Simulation summary

PBE run on Nb₆SiB₃ (Amm2) finished: formation energy = -0.6 eV per atom
r²SCAN+U run on Cs₂Mn₃F₈ (P3̄m1) (remark: the magnetic order is undecided) finished: magnetic moment = 0.4 μB per atom
r²SCAN run on half-Heusler ScPtSb finished: bulk modulus = 124 GPa
r²SCAN run on SrGeOSe2 (P212121) finished: formation energy = -1.6 eV per atom